SevenNet-l3i5 (machine-learned potential) predicts that Al substituting for Zn (site 1 of 3) in CdZn3Se4 [Cm] (1 in 12) has a substitution energy of -0.50 eV. PBEsol gives a Cu-on-Zn substitution in Zn2YBaGe2 [P63/mmc, #194] (substituted fraction x = 1/12) (remark: doubtful: the cells may be in different spin or electronic states, so their differences needn't come from the stated change) a substitution energy of -0.07 eV. PBEsol predicts that a Be-on-Al substitution (site 2 of 3) in ordered Ga0.625Al0.375As [R3m, #160] (substituted fraction x = 1/9) (remark: doubtful) has a substitution energy of 1.00 eV. PBEsol predicts that a Cd-on-Ta substitution in TaB [Cmcm, #63] (substituted fraction x = 1/14) has a substitution energy of 4.61 eV. r2SCAN gives an Al-on-Ge substitution in InGeO3 [P-31m, #162] (substituted fraction x = 1/6) a substitution energy of -1.45 eV. r2SCAN predicts that a Fe-on-Nb substitution in NbCs2Br2I4 [I4/mmm, #139] (substituted fraction x = 1/4) has a substitution energy of 0.47 eV. r2SCAN+SOC predicts that a Bi-on-Mo substitution in MoN [P3m1, #156] (substituted fraction x = 1/18) (remark: doubtful: it includes the strain energy of another functional's geometry) has a substitution energy of 5.27 eV. r2SCAN+SOC predicts that a Ca-on-Mg substitution in YLaMg [I4mm, #107] (substituted fraction x = 1/9) (remark: doubtful: it includes the strain energy of another functional's geometry) has a substitution energy of 0.49 eV. OFR2 gives a Zr-on-Y substitution in Zn3Au4Y [R-3m, #166] (substituted fraction x = 1/4) (remark: doubtful: it includes the strain energy of another functional's geometry) a substitution energy of 1.05 eV. AM05 gives a Ta-on-Zr substitution (site 3 of 3) in Zr5HfP6 [C2/m, #12] (substituted fraction x = 1/15) (remark: doubtful: it includes the strain energy of another functional's geometry) a substitution energy of 1.92 eV. HSE06 predicts that a Si-on-Ge substitution (5-fold site) in NiCuLaGe2 [Cmme, #67] (substituted fraction x = 1/12) has a substitution energy of 0.06 eV. HSE06 gives a Sn-on-P substitution (site 1 of 4) in ordered In0.75Ga0.25P0.5As0.5 [R3m, #160] (substituted fraction x = 1/12) (remark: doubtful: it includes the strain energy of another functional's geometry) a substitution energy of 2.05 eV. r2SCAN predicts that a Ni-on-Au substitution in L12 CuAu3 (substituted fraction x = 1/24) has a substitution energy of 0.26 eV. MACE-MPA-0 (machine-learned potential) gives a Cu-on-Ni substitution in NiMgSi3 [C2/m, #12] (substituted fraction x = 1/10) a substitution energy of 1.38 eV. PBEsol predicts that a Co-on-Cu substitution in Al4Cu4La3 [I-42m, #121] (substituted fraction x = 1/12) has a substitution energy of 0.27 eV. rMS-RPBEl predicts that a Sc-on-Zr substitution in WC-type ZrTe (substituted fraction x = 1/18) (remark: doubtful: it includes the strain energy of another functional's geometry) has a substitution energy of -0.33 eV. HSE06 gives a S-on-O substitution (site 1 of 3) in MnNaRb2O4 [P21/m, #11] (substituted fraction x = 1/16) a substitution energy of 1.80 eV. r2SCAN predicts that S substituting for N (next to 6 V) in ZrTi2V2N5 [R-3m] (1 in 20) (remark: doubtful: the cells may be in different spin or electronic states, so their differences needn't come from the stated change) has a substitution energy of -0.02 eV. r2SCAN predicts that an In-on-Cd substitution in monoclinic CdCs2I4 [P21/m, #11] (substituted fraction x = 1/4) has a substitution energy of 1.06 eV. OFR2 gives an As-on-Si substitution (site 1 of 2) in PdIrNb2Si2 [Pmc21, #26] (substituted fraction x = 1/8) (remark: doubtful: it includes the strain energy of another functional's geometry) a substitution energy of 0.91 eV. r2SCAN+SOC gives a Ta-on-Zr substitution in Zr2N2Te [P-3m1, #164] (substituted fraction x = 1/12) (remark: doubtful: it includes the strain energy of another functional's geometry) a substitution energy of 2.00 eV. MACE-MPA-0 (machine-learned potential) predicts that a Hf-on-Zr substitution in ZnPtIrZr [I-4m2, #119] (substituted fraction x = 1/8) has a substitution energy of -0.28 eV. r2SCAN predicts that a Mo-on-Hf substitution in ordered Hf0.5Ti0.5Ga [P4/mmm, #123] (substituted fraction x = 1/8) has a substitution energy of 0.70 eV. SevenNet-0 (machine-learned potential) gives a N-on-S substitution (next to 2 Mo and 1 W) in a sheet of ordered W0.5Mo0.5SSe (substituted fraction x = 1/12) a substitution energy of 1.96 eV. HSE06 predicts that Al substituting for Zn (site 4 of 4) in HgZn2Te3 [Pm] (1 in 8) (remark: doubtful) has a substitution energy of 1.25 eV. N12 gives a Zn-on-Ga substitution (site 2 of 8) in ordered GaP0.125As0.875 [Cm, #8] (substituted fraction x = 1/16) a substitution energy of 0.86 eV. r2SCAN predicts that a Cu-on-Ir substitution in IrCoSi4 [P4/mmm, #123] (substituted fraction x = 1/4) has a substitution energy of 1.82 eV. HSE06 gives a Mn-on-Ni substitution in eta-carbide-type Ni2Ti4O (substituted fraction x = 1/8) (remark: doubtful) a substitution energy of 1.47 eV. HSE06 predicts that an Au-on-Bi substitution in Bi2SrO6 [P-31m, #162] (substituted fraction x = 1/6) (remark: doubtful) has a substitution energy of 3.62 eV. LDA gives a Sn-on-Bi substitution in BiPt2Se3 [R-3m, #166] (substituted fraction x = 1/4) (remark: doubtful: it includes the strain energy of another functional's geometry) a substitution energy of -0.26 eV. PBEsol gives an Au-on-Fe substitution in PtRh6Fe [P4/mmm, #123] (substituted fraction x = 1/4) a substitution energy of 0.83 eV. SevenNet-l3i5 (machine-learned potential) predicts that a Ni-on-Pt substitution (3-fold site) in Pd4Pt2GeSi2 [P1, #1] (substituted fraction x = 1/6) has a substitution energy of 0.43 eV.